Task: estimate the golden rule with model ε(q) on k·p from HSE with spin-orbit coupling, exact exchange interpolated by composition result for +1.1%-strained Ga3InAs4.
Answer: common logarithm of the Auger coefficient for the direct eeh process -30.60 cm⁶/s